Simulation summary

SCAN0 predicts that monoclinic BaAuO2 (C2/m) has a calculated Eg of 3.79 eV.